First-principles data

GaBNAs in P3m1; GGA-PBEsol; volume 12.7 Å³ per atom